Computed values

tetragonal In4PdY5(110) surface in P4/mmm, t_film = 9.9 Å / HISS / DOS near EF (about ±0.2 eV) 0.532 states/eV per atom
hexagonal InBi (indium monobismuthide) in P-6m2, (11-20) slab, t_film = 15.4 Å / hybrid DFT (HSE06) / DOS near EF (about ±0.2 eV) 0.378 states/eV per atom
O3-MoLiO2(10-10) surface, t_film = 8.0 Å / SOGGA (remark: doubtful: the cells may differ in a second way, such as a distortion that only some of them made, so their differences needn't come from the stated change) / DOS near EF (about ±0.2 eV) 0.315 states/eV per atom
monoclinic Al5Co4Si(010) surface in C2/m, t_film = 4.0 Å / r2SCAN-L / DOS near EF (about ±0.2 eV) 0.861 states/eV per atom
tetragonal Cu2SiSe4 in I-42m / hybrid DFT (HSE06) / DOS near EF (about ±0.2 eV) 0.681 states/eV per atom
In3Sn in I4/mmm, (100) surface, 4.7 Å film / HISS (remark: doubtful) / DOS near EF (about ±0.2 eV) 0.422 states/eV per atom
tetragonal AuRh2Hf2(101) surface in P4/mbm, t_film = 10.3 Å / hybrid DFT (HSE06) (remark: doubtful) / DOS near EF (about ±0.2 eV) 0.471 states/eV per atom
tetragonal Al5Ni3Pt2 in P4/mmm / BLYP / DOS near EF (about ±0.2 eV) 0.374 states/eV per atom